Formula & Space group & System & Method & Result \\
\hline
AlB2-type scandium diboride & #191 & - & DFT (PBEsol) & logarithmic average phonon frequency ω$_{log}$ 54.5 meV; λ × mean-squared phonon energy 1128 meV² \\
PtSnS & #29 & - & r²SCAN+rVV10 & hole effective mass in the heaviest direction 0.76 mₑ; vertical energy spacing from the valence band edge to the next band below 0.73 eV; smallest vertical gap to the next band up among states near the conduction band edge 0.26 eV; smallest separation ΔE$_{min}$ to the next band for near-edge hole states 0.19 eV; energy separation between the CBM and the opposite-spin conduction band edge 0.00 eV; splitting between the spin-up and spin-down valence band maxima 0.00 eV \\
RaBa3Ta2O9 & P-3c1 & gap: G0W0 & the Bethe-Salpeter equation (on r²SCAN's bands, from G0W0's gap) & calculated E$_{opt}$ (lowest bright exciton, QP gap from G0W0) 4.85 eV \\
LiBaCl3 & P4/mbm & - & HSE06 hybrid DFT & total magnetic moment per atom 0.00 μB per atom \\
CsYMgTe$_3$ & #63 & - & r2SCAN meta-GGA & V/N 38.4 Å³ per atom \\
ErSCl & #59 & temperature: 300 & Boltzmann equation in PET-OMat, on a structure that the potential relaxed and DFT didn't & average lattice thermal conductivity at 300 K from the Boltzmann transport equation with a machine-learned potential 6.15 W/m-K; MLIP-BTE lattice thermal conductivity κ$_L$ in the best-conducting direction at 300 K 10.47 W/m-K; Boltzmann-transport lattice thermal conductivity κ$_l$ along the poorest-conducting direction at 300 K from a machine-learned force field 0.62 W/m-K; ratio of maximum to minimum directional lattice thermal conductivity at 300 K from the Boltzmann transport equation with a machine learning interatomic potential 16.99; isotopically pure mean κ$_L$ at 300 K (MLIP, BTE) 6.22 W/m-K; phonon ⟨Γ/ω⟩ at 300 K (MLIP, BTE) 2.0 % \\
NaScTi$_2$N$_4$ & #166 & - & DD-r²SCANH & calculated band gap 1.98 eV \\
rock-salt sodium fluoride & - & - & r²SCAN+rVV10 & lowest optical phonon frequency ω$_{opt}$(Γ) 273 1/cm; max. Gamma-point phonon frequency (incl. LO/TO splitting) 428 1/cm \\
RbNaCuI$_3$ & #63 & - & r²SCAN+rVV10 & V/N 34.0 Å³ per atom \\
Li5ON & R3m & - & HSE06+D3 & calculated minimum vertical gap between the valence and conduction bands 1.84 eV; crystal density 1.72 g/cm3; decomposition energy ΔE$_d$ (compound minus competing phases) 162 meV/atom \\
Rb$_2$Au & #225 & - & r2SCAN meta-GGA & largest site-resolved magnetic moment 0.08 μ_B; μ$_{0M}$ 0.06 T; absolute DOS spin polarization at E$_F$ 39 %; min(E$_{non}$-FM) − E$_{FM}$ 38 meV per magnetic atom \\
NaSi$_5$BO$_{12}$ & #4 & - & r²SCAN+rVV10 & static dielectric constant 4.1 \\
Ba2Pd3Pt & R-3m & - & r2SCAN meta-GGA & V/N 21.4 Å³ per atom \\
Li$_2$CuVS$_4$ & #111 & - & r2SCAN meta-GGA & total magnetic moment per atom 0.00 μB per atom \\
Ba$_2$HfS$_4$ & #139 & - & r2SCAN meta-GGA & crystal density 4.99 g/cm3; decomposition energy ΔE$_d$ (compound minus competing phases) -3 meV/atom; cohesion energy 5.42 eV/atom \\
Ag$_3$GaBr$_2$Cl$_4$ & #157 & - & r²SCAN+D4 & calculated band gap 2.44 eV \\